DFT results

[r2SCAN+rVV10] tetragonal (P42/nmc) Hf0.5Zr0.5O2 with Sr on 3.12% of the cation sites and compensating vacancies on 1.56% of the O sites, clamped to the polar phase's (001) plane at -2% biaxial strain, in its own lowest orientation, one quasi-random Zr16Hf15SrO63 cell: mean bond length around Sr = 2.445 angstrom
[r2SCAN+rVV10] Zr-site-substituted SrZrO3 in the perovskite structure (2 Sn per 8 f.u.), single stress-free SQS cell, P21/m (remark: not checked against measurements): mean bond distance around Sr = 2.678 angstrom, shortest Sr bond length = 2.494 angstrom, Sr effective coordination number = 8, Δr_max(Sr) from the ideal site = 0.19 angstrom, mean bond distance around Sn = 2.067 angstrom, shortest Sn bond length = 2.060 angstrom